{"formula": "CoAlSi", "sg": "P21/m", "xc": "mBEEF", "average DOS within approximately ±0.2 eV of the Fermi level [states/eV per atom]": 0.464}
{"formula": "Y2Rh intermetallic", "sg": "Fm-3m", "xc": "TM", "average DOS within approximately ±0.2 eV of the Fermi level [states/eV per atom]": 0.981, "mean magnitude of the group velocity on the Fermi surface [10⁵ m/s]": 4.101}
{"formula": "ScZrSi2Bi2", "sg": "P4mm", "xc": "optB86b-vdW", "average DOS within approximately ±0.2 eV of the Fermi level [states/eV per atom]": 0.475}
{"formula": "RbSr2Ca3 intermetallic", "sg": "P4/mmm", "case": "in the unit cell of BaSr2Ca3", "xc": "PBEsol", "average DOS within approximately ±0.2 eV of the Fermi level [states/eV per atom]": 1.140, "Drude plasma energy ħω_p along the c axis [eV]": 2.223, "(ρλ)_avg over directions [10⁻¹⁶ Ω m²]": 31.05, "c-axis resistivity–mean free path product [10⁻¹⁶ Ω m²]": 35.63}
{"formula": "Ti2CuAl5 intermetallic", "sg": "P4/mmm", "xc": "PBEsol", "average DOS within approximately ±0.2 eV of the Fermi level [states/eV per atom]": 0.954, "arithmetic mean of the Voigt and Reuss shear moduli [GPa]": 69.56, "isotropic Young's modulus in the Voigt–Reuss–Hill (VRH) scheme [GPa]": 173.1, "C11 [GPa]": 177.7, "C12 [GPa]": 99.47, "C13 [GPa]": 67.53}
{"formula": "lead cadmium tin antimonide PbCdSn2Sb4", "sg": "I-4", "case": "(001)-plane biaxial strain: +1.6%, cell clamped out of plane", "xc": "r²SCAN", "average DOS within approximately ±0.2 eV of the Fermi level [states/eV per atom]": 0.298, "strain energy [meV per atom]": 4.755, "average in-plane stress (σxx + σyy)/2 (tensile > 0) [GPa]": 1.218}
{"formula": "Pt3Zn intermetallic", "sg": "Cmmm", "xc": "PBEsol", "average DOS within approximately ±0.2 eV of the Fermi level [states/eV per atom]": 0.682, "mean magnitude of the group velocity on the Fermi surface [10⁵ m/s]": 5.308, "direction-averaged Drude plasma frequency [eV]": 7.103, "(ρλ)_avg over directions [10⁻¹⁶ Ω m²]": 6.502}
{"formula": "Ti2Al intermetallic", "sg": "I4/mmm", "xc": "revTPSS", "average DOS within approximately ±0.2 eV of the Fermi level [states/eV per atom]": 0.617, "mean magnitude of the group velocity on the Fermi surface [10⁵ m/s]": 3.279}